Calculated properties

According to PBEsol on r2SCAN geometries, one impact of a neutral 5 eV Cl atom on Si(100)-(2×1), with one F on each dimer atom (incident along the normal, on a line that passes 1.31 Å from Si 2.5 Å below the top and 0.63 Å from Si 3.9 Å below the top, slab at 0 K) (remark: not checked against measurements; one trajectory, not a mean) has a ΔE_lasting = E(relaxed slab with Cl) + E(whatever left it, at rest) − E(untouched slab) − E(free Cl) of -2.18 eV.